Simulation summary

Q: What does TASK on r2SCAN geometries give for MgZnO2 (Pmc21) with W on 3.12% of the Mg sites (6.6×10²⁰ cm⁻³) (ordered alloy, periodic array of neutral dopants, at the undoped r2SCAN lattice, site symmetry m, no spin-orbit coupling) (remark: not checked against measurements; another form is close in energy, and other methods may prefer it)?
A: The Ω_cell × rms electron–dopant matrix element M_kk′ for k and k′ 0.56 Å⁻¹ apart at 0.78 eV from the band edge is 140 eV Å³.

Task: estimate the HSE06 on r2SCAN geometries result for an O atom (bonded to 2 In and 1 Ga; 3.90 Å from the defect) at an O vacancy holding one H (charge -1; as H on metal; the missing O was bonded to 2 In and 2 Ga; nearest metals Ga at 2.3 Å, In at 2.3 Å, Ga at 2.5 Å, In at 2.7 Å and Ga at 2.8 Å) in amorphous indium gallium oxide with an atomic In:Ga ratio of 1:1 (remark: such values missed their lab check; a learned potential made the glass; it may ionize in a larger cell; metals trap two of the electrons, and in HSE06 such forms are almost never as stable as charge +1).
Answer: ¹⁷O quadrupole coupling constant (C_Q) 6.42 MHz

Q: What does RPBE//r2SCAN+rVV10 give for a neutral S atom on Si's site in clean Si(001)-2×1, strained by −1.5% in its plane (2.29 nm² cell) (remark: r2SCAN+rVV10 missed its lab check; its electronic state is in doubt; may include the trapping of the dopant's carrier)?
A: The ΔE(9→3) under a dimer row, negative when favorable is -1.00 eV, the E_seg(9→4), inter-row site, negative = favourable is -0.20 eV and the segregation energy to the 6th atomic layer from the 9th (negative = energetically favored) is -0.09 eV.

Q: What does r2SCAN molecular dynamics give for one impact of a neutral 25 eV Ar atom on bare TiN(100) (incident along the normal, aimed at a point 0.1 Å from the middle of the widest gap between the top atoms, on a line that passes 1.40 Å from N at the top and 1.58 Å from N at the top, slab at 0 K, depths below the host's highest atom, negative above it) (remark: one trajectory, not a mean)?
A: The projectile nearest-neighbour distance after 37.1 fs is 1.84 Å, the projectile nearest-neighbour distance after 78.8 fs is 2.42 Å, the projectile nearest-neighbour distance after 101.3 fs is 2.70 Å, the projectile nearest-neighbour distance after 118.1 fs is 2.80 Å, the projectile nearest-neighbour distance after 149.3 fs is 3.44 Å and the projectile nearest-neighbour distance after 163.5 fs is 4.08 Å.

Q: What does r2SCAN+rVV10 give for a single Ti atom adsorbed on Au(111) at a biaxial strain of −1.5% (remark: this method missed its lab check on metal adatoms; the adatom is metastable, as it's lower once it enters or rearranges the surface)?
A: The adatom adsorption energy, E_ads = E(slab+atom) − E(slab) − E(atom) is -3.562 eV.

Q: What does r2SCAN+rVV10 give for the reaction Si-O + CH3OH → Si-OCH3 + H-O of one molecule with one Si-O bond in borophosphosilicate glass with three B and two P to 14 Si (modelled as Si28B6P4O75) (at one 1.62 Å bond picked as typical, with the attacked Si bonded to 4 O, and the leaving O to 2 Si at an angle of 143° to the bond, at the transition state) (remark: the glass is a bond-switching model)?
A: The ν_imag (rest of the glass frozen) is 528 cm⁻¹, the internuclear distance r between the attacked silicon and the leaving oxygen is 1.91 Å, the Si–O_mol distance at the attacked Si is 1.78 Å, the separation of the migrating hydrogen from the molecule-derived oxygen is 1.32 Å and the d(O_leaving–H_transferred) is 1.12 Å.

Task: estimate the ωB97M-V/SMD//B3LYP-D4 result for the aqueous oxidation of the Si-H bond of Si(OH)-H on an edge of a ten-atom cage cut from silicon and capped with H, as on a (100) face (a cluster model of silicon) by H2O2 with NH3 (3 further explicit waters, etchant at 1 mol/L, its parts already together, multistep oxidation) (remark: this method missed its lab check; probably too high, as this functional overestimates saddles with a long O-O bond).
Answer: gas-phase electronic energy component of the Gibbs free energy of activation at 25 °C 10.8 kJ/mol, continuum solvation component of the Gibbs free energy barrier at 25 °C 3.4 kJ/mol, ΔZPVE term in ΔG‡ (25 °C) 7.0 kJ/mol, thermal enthalpy correction to ΔG‡ (excluding ZPE) at 25 °C -1.8 kJ/mol and −TΔS contribution to ΔG‡ at 25 °C 62.8 kJ/mol

Q: What does LAK on r2SCAN geometries give for an O atom (bonded to 1 In, 2 Ga and 1 Zn at 1.89 to 2.53 Å) in amorphous 2:1:3 indium-gallium-zinc oxide (defect-free, quenched sample 6) (remark: such values missed their lab check; a learned potential made the glass)?
A: The ¹⁷O quadrupole coupling constant (C_Q) is -4.06 MHz.

Task: estimate the r2SCAN-D4//ωB97X-D3(BJ) result for gaseous ScEt2(NH2) (name: amidodiethylscandium) (remark: not checked against measurements).
Answer: ionisation energy (vertical) 7.53 eV, adiabatic ionization energy 6.99 eV, electron affinity (adiabatic, anion rearranged) 0.29 eV and VDE (rearranged anion) 0.68 eV

Task: estimate the PBEsol + Kubo-Greenwood result for W54N36O10 in the amorphous state (melt-quenched, atoms at rest) (remark: the same calculation in r2SCAN missed its lab check on glasses; a learned potential made the glass).
Answer: residual resistivity ρ_0 263 μΩ·cm

Q: What does harmonic transition-state theory on optB88-vdW//rev-vdW-DF2 give for the surface reaction MoCl4_ads → MoCl3_ads + Cl_ads on Mo(110) with 14.3 × 10¹⁴ cm⁻² of preadsorbed Al (1.12 nm² cell) (remark: the same calculation in rev-vdW-DF2 missed its lab check on clean surfaces' barriers; it may split as it lands; may be too fast, as any rise to the separated fragments isn't counted; further bonds break past the saddle)?
A: The log10 k_f(200 °C) in s⁻¹ is 8.6, the log10 k_f(300 °C) in s⁻¹ is 9.4 and the log10 k_f(400 °C) in s⁻¹ is 9.9.

Task: estimate the GGA-PBEsol result for the band of the antisymmetric C-H stretch of CH3 bonded to N (mixed with the symmetric C-H stretch of CH3 bonded to C; 2 modes per cell) at the reacting site before the step O-Hf(NEtMe)(OH)2* + H2O → O-Hf(OH)3* + HNEtMe (earlier: Hf(NEtMe)4 binds at O-H and loses NEtMe as HNEtMe, then H2O replaces the grafted group's NEtMe with OH, releasing HNEtMe (twice)) on Q³ α-cristobalite SiO2(101) surface (4.9 SiOH nm⁻²) (1.6 nm² cell) (remark: not checked against measurements; rough, from few k-points).
Answer: IR intensity per cell summed over both in-plane directions 23 km/mol